DFT results

Q: What does r2SCAN-D4//ωB97X-D3(BJ) give for the gas-phase dissociative ionization e⁻ + ZnMe(OtBu) → ZnMe⁺ + OtBu + 2 e⁻ (remark: not checked against measurements)?
A: The thermochemical threshold energy at 0 K is 11.12 eV.

Task: estimate the r²SCAN result for a free-standing 0.44 nm diameter [100] nanowire of TaAs (I41md) (wire stoichiometry TaAs2, 3 atoms in the 1D unit cell, temperature 300 K, axial current flow) (remark: not checked against measurements; the relaxation wasn't fully converged; magnetic here, unlike the bulk, perhaps spuriously).
Answer: ballistic conductance (Fermi level shifted by -0.2 eV) 2.13 G₀, ballistic conductance (Fermi level shifted by -0.1 eV) 2.00 G₀, ballistic conductance (Fermi level shifted by +0.1 eV) 1.64 G₀ and ballistic conductance (Fermi level shifted by +0.2 eV) 1.11 G₀